According to rigid-ion Morse (force field), Ba4O12TiZr3 (P4/mmm) (pressure: 8 GPa) has a cell volume per atom of 13.7 A^3/atom.